Computed values

compound & symmetry & system & theory & remark & result \\
\hline
CuBSTe & No. 24 & - & r2SCAN+D3(BJ) & - & average electron effective mass 0.39 m_e \\
ordered In$_{0.5}$Ga$_{0.5}$P$_{0.5}$As$_{0.5}$ & No. 3 & Cd substitutional on In (site 1 of 2), 1 in 6 & PBEsol & - & theoretical widest band gap in the vicinity of the Fermi level 0.313 eV; theoretical energy gap between occupied and unoccupied states 0.000 eV \\
ordered SnS$_{1.5}$Se$_{0.5}$ & - & Sb substitutional on Se in a sheet, 1 in 6 & r²SCAN & doubtful & ionization energy 6.31 eV \\
KNaSmTaO$_{5}$(100) & No. 129 & 5.7 Å film & r²SCAN & - & max. atomic spin moment m$_{s}$ 4.903 Bohr magnetons \\
HP-clinoenstatite magnesium metasilicate & - & As substitutional on Si, 1 in 8 & HSE06 & - & substitution energy E$_{sub}$ 6.60 eV \\
NbSe2Cl2 & P-1 & - & rVV10 & doubtful & average electron effective mass 1.13 m_e \\
BiSb$_{3}$SeTe$_{5}$ & No. 44 & - & SevenNet-0 (machine-learned potential) & doubtful: the cell and its end members may not have kept one structure & mixing enthalpy with respect to Imm2 Sb$_{4}$SeTe$_{5}$ and Imm2 Bi$_{4}$SeTe$_{5}$ -1.445 meV atom⁻¹ \\
barium orthotitanate (Ba$_{2}$TiO$_{4}$) & No. 14 & Ga substitutional on Ti, 1 in 4 & HSE06 & - & theoretical widest band gap in the vicinity of the Fermi level 3.299 eV; theoretical energy gap between occupied and unoccupied states 2.194 eV; total magnetic moment per cell 1 Bohr magnetons; max. atomic spin moment m$_{s}$ 0.718 Bohr magnetons \\